{"compound": "NiCuF₆", "space_group": "P1̄", "method": "r2SCAN+U", "calculated band-gap energy [eV]": 0.61}
{"compound": "Cu2TiO4", "space_group": "P2", "method": "DFT-r2SCAN", "magnetic moment per atom [μB per atom]": 0.00}